Q: What does transition-state theory with Eckart tunneling on ωB97M-V//ωB97X-D3(BJ) give for the gas-phase reaction MoCl5 + SiH3OH → Mo(OSiH3)Cl4 + HCl (second reactant: a molecular model of a lone silanol, in its smallest model; surface modeled: silica) (remark: not checked against measurements)?
A: The common logarithm of the limiting high-pressure reaction probability per collision at 100 °C is -6.9, the common logarithm of the limiting high-pressure reaction probability per collision at 200 °C is -6.7, the common logarithm of the limiting high-pressure reaction probability per collision at 300 °C is -6.5 and the common logarithm of the limiting high-pressure reaction probability per collision at 400 °C is -6.4.

Task: estimate the transition-state theory with Eckart tunneling on ωB97M-V//ωB97X-D3(BJ) result for the gas-phase ligand-exchange reaction BH2Br + SiH4 → BH3 + SiH3Br (remark: not checked against measurements).
Answer: common logarithm of the limiting high-pressure reaction probability per collision at 100 °C -10.8, common logarithm of the limiting high-pressure reaction probability per collision at 200 °C -9.3, common logarithm of the limiting high-pressure reaction probability per collision at 300 °C -8.3 and common logarithm of the limiting high-pressure reaction probability per collision at 400 °C -7.5

Task: estimate the transition-state theory with Eckart tunneling on ωB97M-V//ωB97X-D3(BJ) result for the gas-phase silylation Ru(CH2CHCH2)2(cod) + Si2H6 → Ru(CH2CHCH2)(SiH3)(cod) + SiH3CH2CHCH2 (cod: 1,5-cyclooctadiene) (remark: not checked against measurements; part of the path wasn't followed, so the barrier may be higher; a far lower saddle may exist; another path may be far faster).
Answer: common logarithm of the limiting high-pressure reaction probability per collision at 100 °C -20.2, common logarithm of the limiting high-pressure reaction probability per collision at 200 °C -17.0, common logarithm of the limiting high-pressure reaction probability per collision at 300 °C -14.8 and common logarithm of the limiting high-pressure reaction probability per collision at 400 °C -13.3

Q: What does transition-state theory with Eckart tunneling on ωB97M-V//ωB97X-D3(BJ) give for the gas-phase formation of Re(HCOO)F5 and HF from ReF6 and HCOOH by protonolysis (remark: this method missed its lab check on rates; strong spin-orbit coupling is left out)?
A: The common logarithm of the limiting high-pressure reaction probability per collision at 100 °C is -11.6, the common logarithm of the limiting high-pressure reaction probability per collision at 200 °C is -10.4, the common logarithm of the limiting high-pressure reaction probability per collision at 300 °C is -9.5 and the common logarithm of the limiting high-pressure reaction probability per collision at 400 °C is -8.9.

Task: estimate the transition-state theory with Eckart tunneling on ωB97M-V//ωB97X-D3(BJ) result for the gas-phase formation of Ti(CH3CH2O)Cl3 and HCl from TiCl4 and CH3CH2OH by protonolysis (remark: this method missed its lab check on rates).
Answer: common logarithm of the limiting high-pressure reaction probability per collision at 100 °C -7.0, common logarithm of the limiting high-pressure reaction probability per collision at 200 °C -6.6, common logarithm of the limiting high-pressure reaction probability per collision at 300 °C -6.4 and common logarithm of the limiting high-pressure reaction probability per collision at 400 °C -6.1